First-principles data

A Zn atom (bonded to 5 O at 1.92 to 2.34 Å) in amorphous form of InGaZnO4 (quenched, defect-free, sample ID 1) was studied in r2SCAN with semicore states (remark: such values missed their lab check; a learned potential made the glass), where its quadrupole coupling C_Q of ⁶⁷Zn equals 18.9 MHz.

Within ωB97M-V//r2SCAN+rVV10, Fe(CO)5 adsorbed on α-cristobalite SiO2(101) with 4.9 × 10¹⁴ single silanols per cm² (intact molecule, surface coverage 0.61 nm^-2) (remark: the same calculation in r2SCAN+rVV10 missed its lab check) is found to have an adsorption energy (negative if bound) of -0.55 eV.